Formula; Symmetry; Method; Bulk modulus [GPa]
Ag5Bi4S9; I4/mmm; r2SCAN+rVV10; 73